Ru4 adsorbed on CH3-terminated α-cristobalite SiO2(101) (4.9 Si-CH3/nm²), minimum-energy configuration found, non-reacted with the surface | PBEsol (remark: the same calculation in r2SCAN+rVV10 missed its lab check; rests on an intact structure that is metastable against reacting with the surface) | binding energy per atom relative to isolated adatoms (positive = bound): 2.32 eV | dissociation energy for loss of one atom as an isolated adatom: 4.00 eV | energy per metal atom referenced to the bulk phase of the metal: 3.87 eV | average energy per atom needed to remove all atoms of the cluster from the surface to vacuum as free atoms: 3.90 eV | ΔE of fission into supported clusters of size 2 and 2: 5.56 eV
W(110)-supported Mo2 cluster, minimum-energy configuration found, non-reacted with the surface | r²SCAN+rVV10 (remark: this method missed its lab check) | binding energy per atom relative to isolated adatoms (positive = bound): 0.07 eV | dissociation energy for loss of one atom as an isolated adatom: 0.15 eV | energy per metal atom referenced to the bulk phase of the metal: 0.67 eV | average energy per atom needed to remove all atoms of the cluster from the surface to vacuum as free atoms: 5.32 eV
Cu_2 on H-terminated Ge(100)-(2×1), one H per dimer atom, minimum-energy configuration found, non-reacted with the surface | r²SCAN+rVV10 (remark: this method missed its lab check; an atom lies within the surface; includes the cost of raising sunken adatoms to the surface; rests on an intact structure that is metastable against reacting with the surface) | binding energy per atom relative to isolated adatoms (positive = bound): 0.45 eV | dissociation energy for loss of one atom as an isolated adatom: 0.90 eV
2-atom Cu cluster on Ru(0001), with a full layer of H in fcc hollows, minimum-energy configuration found, non-reacted with the surface | RPBE (remark: the same calculation in r2SCAN+rVV10 missed its lab check; rests on an intact structure that is metastable against reacting with the surface) | binding energy per atom relative to isolated adatoms (positive = bound): 0.15 eV | dissociation energy for loss of one atom as an isolated adatom: 0.29 eV | energy per metal atom referenced to the bulk phase of the metal: 1.01 eV | average energy per atom needed to remove all atoms of the cluster from the surface to vacuum as free atoms: 2.03 eV
Pt_3/Si(100)-p(2×2), clean, asymmetric dimers, lowest-energy motif found, surface reactions not excluded | PBEsol (remark: the same calculation in r2SCAN+rVV10 missed its lab check; an atom lies within the surface; it reacts with the surface, and a lower structure may well be missing) | binding energy per atom relative to isolated adatoms (positive = bound): 0.74 eV
Ir_n cluster (n = 5) adsorbed on a 1T-phase PtSe2 monolayer, minimum-energy configuration found, non-reacted with the surface | PBEsol (remark: the same calculation in r2SCAN+rVV10 missed its lab check; rests on an intact structure that is metastable against reacting with the surface) | binding energy per atom relative to isolated adatoms (positive = bound): 1.91 eV | dissociation energy for loss of one atom as an isolated adatom: 2.42 eV | energy per metal atom referenced to the bulk phase of the metal: 2.70 eV | average energy per atom needed to remove all atoms of the cluster from the surface to vacuum as free atoms: 5.68 eV | ΔE of fission into supported clusters of size 3 and 2: 4.20 eV
Ti_3 on clean TaC(100), minimum-energy configuration found, non-reacted with the surface | PBEsol (remark: the same calculation in r2SCAN+rVV10 missed its lab check) | binding energy per atom relative to isolated adatoms (positive = bound): 0.71 eV | dissociation energy for loss of one atom as an isolated adatom: 1.00 eV | energy per metal atom referenced to the bulk phase of the metal: 0.79 eV | average energy per atom needed to remove all atoms of the cluster from the surface to vacuum as free atoms: 5.03 eV
Ir3 cluster on Ir(111), minimum-energy configuration found, non-reacted with the surface | r²SCAN+rVV10 (remark: this method missed its lab check) | binding energy per atom relative to isolated adatoms (positive = bound): 0.65 eV | dissociation energy for loss of one atom as an isolated adatom: 1.19 eV | energy per metal atom referenced to the bulk phase of the metal: 1.51 eV | average energy per atom needed to remove all atoms of the cluster from the surface to vacuum as free atoms: 6.07 eV
Ni_5 on clean Ta-terminated θ-TaN(0001), minimum-energy configuration found, non-reacted with the surface | PBEsol (remark: the same calculation in r2SCAN+rVV10 missed its lab check) | binding energy per atom relative to isolated adatoms (positive = bound): 0.12 eV | dissociation energy for loss of one atom as an isolated adatom: 0.29 eV | energy per metal atom referenced to the bulk phase of the metal: -0.31 eV | average energy per atom needed to remove all atoms of the cluster from the surface to vacuum as free atoms: 5.77 eV | ΔE of fission into supported clusters of size 3 and 2: 0.36 eV
Ag_4 cluster supported on a MoS2 monolayer, minimum-energy configuration found, non-reacted with the surface | HSE06+D3(BJ)//r²SCAN+rVV10 (remark: the same calculation in r2SCAN+rVV10 missed its lab check) | binding energy per atom relative to isolated adatoms (positive = bound): 0.78 eV | average energy per atom needed to remove all atoms of the cluster from the surface to vacuum as free atoms: 1.63 eV | ΔE of fission into supported clusters of size 2 and 2: 1.17 eV
Al(111)-supported In4 cluster, minimum-energy configuration found, non-reacted with the surface | PBEsol (remark: the same calculation in r2SCAN+rVV10 missed its lab check; a larger cell may hold a lower, longer shape) | binding energy per atom relative to isolated adatoms (positive = bound): 0.21 eV | dissociation energy for loss of one atom as an isolated adatom: 0.34 eV | average energy per atom needed to remove all atoms of the cluster from the surface to vacuum as free atoms: 2.72 eV | ΔE of fission into supported clusters of size 2 and 2: 0.45 eV
4-atom iron nucleus on clean TiN(111) (Ti-terminated), minimum-energy configuration found, non-reacted with the surface | PBEsol (remark: the same calculation in r2SCAN+rVV10 missed its lab check; the slab's magnetism may be an artefact; its magnetic state differs between methods) | binding energy per atom relative to isolated adatoms (positive = bound): 0.35 eV | dissociation energy for loss of one atom as an isolated adatom: 0.51 eV | energy per metal atom referenced to the bulk phase of the metal: 0.62 eV | average energy per atom needed to remove all atoms of the cluster from the surface to vacuum as free atoms: 5.04 eV | ΔE of fission into supported clusters of size 2 and 2: 0.67 eV
Ni_2/h-BN monolayer, minimum-energy configuration found, non-reacted with the surface | r²SCAN+rVV10 (remark: this method missed its lab check) | binding energy per atom relative to isolated adatoms (positive = bound): 1.02 eV | dissociation energy for loss of one atom as an isolated adatom: 2.03 eV | energy per metal atom referenced to the bulk phase of the metal: 3.18 eV | average energy per atom needed to remove all atoms of the cluster from the surface to vacuum as free atoms: 1.67 eV
Co(0001)-supported Ir5 cluster, minimum-energy configuration found, non-reacted with the surface | r²SCAN+rVV10 (remark: this method missed its lab check; a larger cell may hold a lower, longer shape; rests on an intact structure that is metastable against reacting with the surface) | binding energy per atom relative to isolated adatoms (positive = bound): 0.53 eV | dissociation energy for loss of one atom as an isolated adatom: 0.75 eV | energy per metal atom referenced to the bulk phase of the metal: 1.20 eV | average energy per atom needed to remove all atoms of the cluster from the surface to vacuum as free atoms: 6.38 eV | ΔE of fission into supported clusters of size 3 and 2: 1.48 eV
Mo(110)-supported Al2 cluster, minimum-energy configuration found, non-reacted with the surface | RPBE (remark: the same calculation in r2SCAN+rVV10 missed its lab check) | binding energy per atom relative to isolated adatoms (positive = bound): 0.16 eV | dissociation energy for loss of one atom as an isolated adatom: 0.32 eV | energy per metal atom referenced to the bulk phase of the metal: -0.54 eV | average energy per atom needed to remove all atoms of the cluster from the surface to vacuum as free atoms: 3.70 eV
Ti_6 cluster supported on a WS2 monolayer, minimum-energy configuration found, non-reacted with the surface | rev-vdW-DF2 (remark: the same calculation in r2SCAN+rVV10 missed its lab check; rests on an intact structure that is metastable against reacting with the surface) | binding energy per atom relative to isolated adatoms (positive = bound): 1.67 eV | dissociation energy for loss of one atom as an isolated adatom: 2.12 eV | energy per metal atom referenced to the bulk phase of the metal: 1.56 eV | average energy per atom needed to remove all atoms of the cluster from the surface to vacuum as free atoms: 3.83 eV | ΔE of fission into supported clusters of size 4 and 2: 2.56 eV | ΔE of fission into supported clusters of size 3 and 3: 0.45 eV